- InGa2P3 (I-4m2), -1.2% biaxial strain in the (001) plane: GFN1-xTB (tight binding) lowest optical phonon frequency at Γ (imaginary shown as negative) 65.55 cm^-1
- rhombohedral AlGaEu2 (R3m, #160): HISS theoretical electronic band gap 0.00 eV